{"formula": "amorphous HfO2 with 6.7 OH per 100 Å² of surface", "case": "reaction [C2H3O2]* + HfCp(OMe)3 → OMe* + [C2H3O2]Hf(C5H5)(OMe)2* (HfCp(OMe)3 = (cyclopentadienyl)trimethoxohafnium) at a full inhibitor layer of acetic acid (bound by AcOH + OH* → C2H3O2* + H2O; 6.7 per nm²), less one molecule per cell,, cell footprint 1.19 nm², gas pressure set to 10 Pa", "xc": "transition-state theory on HSE06-D3(BJ)//r2SCAN+rVV10", "remark": "not checked against measurements; a higher saddle may lie on the way; an unconfirmed saddle; one patch of a glass that a learned potential made; with estimated vibrations", "log10 of the first-order rate constant for reaction of the adsorbed species, in s⁻¹, at 250 °C": -5.4}